half-reaction [V(OH)2(H2O)4]⁺(aq) + H⁺(aq) + e⁻ → [V(OH)(H2O)5]⁺(aq) | LC-ωPBE-D3(BJ)/SMD//B3LYP-D4 with no outer waters (remark: the same calculation in ωB97M-V/SMD missed its lab check; the method's mean absolute error on like measurements is 0.44 V) | standard electrode potential vs SHE: -0.25 V
cathodic reaction of [Sn(OH)5(H2O)]⁻ with 2 H⁺ and 2 e⁻ to give [Sn(OH)3]⁻ and 3 H2O in aqueous media | DLPNO-CCSD(T)/CBS//B3LYP-D4 plus ωB97M-V/SMD solvation with no outer waters (remark: the same calculation in ωB97M-V/SMD missed its lab check; the method's mean absolute error on like measurements is 0.29 V) | standard electrode potential vs SHE: 0.24 V
the aqueous half-reaction [Cu(C2H7NO)2(H2O)2]²⁺ + e⁻ ⇌ [Cu(C2H7NO)2]⁺ + 2 H2O, ligand, in any protonation state: ethanolamine | PBE0-D3(BJ)/SMD//B3LYP-D4 with 12 explicit outer waters (remark: the method's mean absolute error on like measurements is 0.19 V) | standard electrode potential vs SHE: 0.06 V
aqueous half-reaction [MoO2F3(OH)]²⁻ + e⁻ ⇌ [MoO2F3(OH)]³⁻ | ωB97M-V/C-PCM//B3LYP-D4 with no outer waters and a literature proton hydration energy (remark: the same calculation in ωB97M-V/SMD missed its lab check) | standard electrode potential vs SHE: -1.48 V
the aqueous half-reaction [RuF(OH)3(H2O)2] + e⁻ ⇌ [RuF(OH)3(H2O)2]⁻ | r²SCAN-D4/SMD//B3LYP-D4 with no outer waters and a literature proton hydration energy (remark: the same calculation in ωB97M-V/SMD missed its lab check; the method's mean absolute error on like measurements is 0.26 V) | standard electrode potential vs SHE: -0.67 V
[VF2(H2O)4]⁺(aq)/[VF2(H2O)4](aq) half-cell | LC-ωPBE-D3(BJ)/SMD//B3LYP-D4 with no outer waters and a literature proton hydration energy (remark: the same calculation in ωB97M-V/SMD missed its lab check; the method's mean absolute error on like measurements is 0.44 V) | standard electrode potential vs SHE: -0.78 V
aqueous half-reaction [Ru(NO3)(H2O)5]²⁺ + e⁻ ⇌ [Ru(NO3)(H2O)5]⁺, ligand, in any protonation state: nitrate | r²SCAN-D4/SMD//B3LYP-D4 with no outer waters and a literature proton hydration energy (remark: the same calculation in ωB97M-V/SMD missed its lab check; the method's mean absolute error on like measurements is 0.26 V) | standard electrode potential vs SHE: 0.40 V
aqueous half-reaction [Cu(S2O3)(H2O)3] + e⁻ ⇌ [Cu(S2O3)(H2O)3]⁻, ligand, in any protonation state: thiosulfate | ωB97M-V/SMD//B3LYP-D4 with no outer waters and a literature proton hydration energy (remark: this method missed its lab check; the method's mean absolute error on like measurements is 0.49 V) | standard electrode potential vs SHE: 0.54 V
aqueous half-reaction [RuF2(OH)3(H2O)]⁻ + H⁺ + e⁻ ⇌ [RuF2(OH)2(H2O)2]⁻ | PBE0-D3(BJ)/SMD//B3LYP-D4 with 12 explicit outer waters (remark: the method's mean absolute error on like measurements is 0.19 V) | standard electrode potential vs SHE: 0.65 V
aqueous half-reaction [MnF(H2O)5]²⁺ + e⁻ ⇌ [MnF(H2O)5]⁺ | LC-ωPBE-D3(BJ)/SMD//B3LYP-D4 with no outer waters and a literature proton hydration energy (remark: the same calculation in ωB97M-V/SMD missed its lab check; the method's mean absolute error on like measurements is 0.44 V) | standard electrode potential vs SHE: 1.55 V
aqueous half-reaction [MoF3(OH)(H2O)2] + H⁺ + e⁻ ⇌ [MoF3(H2O)3] | ωB97M-V/SMD//B3LYP-D4 with no outer waters (remark: this method missed its lab check; the method's mean absolute error on like measurements is 0.49 V) | standard electrode potential vs SHE: -0.05 V
aqueous half-reaction [Sn(C6H4O2)(OH)2(H2O)2] + 2 e⁻ ⇌ [Sn(C6H4O2)(OH)2]²⁻ + 2 H2O, ligand, in any protonation state: catecholate | ωB97M-V/SMD//B3LYP-D4 with no outer waters and a literature proton hydration energy (remark: this method missed its lab check; the method's mean absolute error on like measurements is 0.49 V) | standard electrode potential vs SHE: -0.38 V
aqueous half-reaction [Cu(CH4N2O)(H2O)5]²⁺ + e⁻ ⇌ [Cu(CH4N2O)(H2O)2]⁺ + 3 H2O, ligand, in any protonation state: urea | LC-ωPBE-D3(BJ)/SMD//B3LYP-D4 with no outer waters and a literature proton hydration energy (remark: the same calculation in ωB97M-V/SMD missed its lab check; the method's mean absolute error on like measurements is 0.44 V) | standard electrode potential vs SHE: 0.77 V
aqueous half-reaction [Ru(OH)(H2O)5]²⁺ + H⁺ + e⁻ ⇌ [Ru(H2O)6]²⁺ | PBE0-D3(BJ)/SMD//B3LYP-D4 with no outer waters (remark: the same calculation in ωB97M-V/SMD missed its lab check; the method's mean absolute error on like measurements is 0.38 V) | standard electrode potential vs SHE: 0.47 V
aqueous [Sb(OH)4(H2O)2]⁺/[Sb(OH)4]⁻ redox couple (2 e⁻, 2 H2O released on reduction) | ωB97M-V/SMD//B3LYP-D4 with 12 explicit outer waters (remark: the method's mean absolute error on like measurements is 0.19 V) | standard electrode potential vs SHE: 0.20 V
aqueous half-reaction [Ir(NH3)2(H2O)4]⁴⁺ + e⁻ ⇌ [Ir(NH3)2(H2O)4]³⁺ | ωB97M-V/SMD//B3LYP-D4 with 12 explicit outer waters (remark: the method's mean absolute error on like measurements is 0.19 V; a ligand is largely a radical, so the oxidation state is only formal) | standard electrode potential vs SHE: 3.64 V
the aqueous half-reaction [MnO4]⁻ + e⁻ ⇌ [MnO4]²⁻ | LC-ωPBE-D3(BJ)/SMD//B3LYP-D4 with no outer waters and a literature proton hydration energy (remark: the same calculation in ωB97M-V/SMD missed its lab check; the method's mean absolute error on like measurements is 0.44 V) | standard electrode potential vs SHE: 0.79 V
half-reaction [MoO(OH)2(H2O)3]⁺(aq) + H⁺(aq) + e⁻ → [Mo(OH)3(H2O)3]⁺(aq) | PBE0-D3(BJ)/SMD//B3LYP-D4 with 12 explicit outer waters (remark: the method's mean absolute error on like measurements is 0.19 V) | standard electrode potential vs SHE: -0.07 V
aqueous half-reaction [Fe(NH3)6]³⁺ + e⁻ ⇌ [Fe(NH3)6]²⁺ | ωB97M-V/C-PCM//B3LYP-D4 with no outer waters and a literature proton hydration energy (remark: the same calculation in ωB97M-V/SMD missed its lab check) | standard electrode potential vs SHE: 1.24 V
aqueous half-reaction [Cu(C2H3O2)2(H2O)3] + e⁻ ⇌ [Cu(C2H3O2)2]⁻ + 3 H2O, ligand, in any protonation state: acetate | r²SCAN-D4/SMD//B3LYP-D4 with no outer waters and a literature proton hydration energy (remark: the same calculation in ωB97M-V/SMD missed its lab check; the method's mean absolute error on like measurements is 0.26 V) | standard electrode potential vs SHE: -0.04 V
aqueous half-reaction [MnO3(OH)] + e⁻ ⇌ [MnO3(OH)]⁻ | LC-ωPBE-D3(BJ)/SMD//B3LYP-D4 with no outer waters and a literature proton hydration energy (remark: the same calculation in ωB97M-V/SMD missed its lab check; the method's mean absolute error on like measurements is 0.44 V) | standard electrode potential vs SHE: 1.94 V
the aqueous half-reaction [Ru(C5H7O2)(H2O)4]²⁺ + e⁻ ⇌ [Ru(C5H7O2)(H2O)4]⁺, ligand, in any protonation state: acetylacetonate | r²SCAN-D4/SMD//B3LYP-D4 with 12 explicit outer waters (remark: the method's mean absolute error on like measurements is 0.30 V) | standard electrode potential vs SHE: -0.31 V
aqueous half-reaction [RuF2(OH)2(H2O)2] + H⁺ + e⁻ ⇌ [RuF2(OH)(H2O)3] | ωB97M-V/C-PCM//B3LYP-D4 with no outer waters (remark: the same calculation in ωB97M-V/SMD missed its lab check) | standard electrode potential vs SHE: 0.86 V
aqueous half-reaction [Au(H2O)4]³⁺ + 2 e⁻ ⇌ [Au(H2O)2]⁺ + 2 H2O | PBE0-D3(BJ)/SMD//B3LYP-D4 with no outer waters and a literature proton hydration energy (remark: the same calculation in ωB97M-V/SMD missed its lab check; the method's mean absolute error on like measurements is 0.38 V) | standard electrode potential vs SHE: 2.25 V